Calculated properties

[rev-vdW-DF2] decomposition of surface-bound Ta(CH₃)₃Cl₂ to surface-bound Ta(CH₃)₂Cl₂ and CH₃ on silicon-terminated TaSi₂(101̄2) (remark: this method missed its lab check): reaction barrier measured from the adsorbed reactant = 0.30 eV, E_TS − E(gas-phase reactant) = -0.95 eV
[optB88-vdW//rev-vdW-DF2] the reaction CH3* → CH2* + H* on Al-terminated Al3Ta(110) (remark: the same calculation in rev-vdW-DF2 missed its lab check): reaction barrier measured from the adsorbed reactant = 1.65 eV